Simulation summary

Compound & Symmetry & Functional & Work function [eV] \\
\hline
Sn5Pt3Mg (010) & Imm2 & PBEsol & 4.63 \\